Crystal & Case & Method & Remark & Charge-state -3 relaxation volume, Fermi level pinned to the valence band edge [Å^3] & ΔV_rel (q = -3, E_F = E_C) [Å^3] & Biaxial strain coefficient of the defect formation energy ((001) plane, tensile positive), lowest value over all orientations, charge state -3, Fermi energy at the valence-band edge [meV/%] & Maximum dE_f/dε over defect orientations for biaxial tensile strain in the (001) plane, q = -3, E_F at the VBM [meV/%] & Strain sensitivity of the defect formation energy under [110] uniaxial tensile stress, signed minimum over orientations (q = -3, Fermi level at VBM) [meV/%] & max. dE_f/dε over orientations (uniaxial stress ∥ [110], tensile ε > 0, q = -3, E_F = E_VBM) [meV/%] \\
\hline
zinc-blende ZnS & zinc divacancy, in its lowest form at each charge & DFT (r2SCAN) & the pair may not be bound; not checked against measurements & -14.8 & -42.9 & 53 & 68 & 18 & 53 \\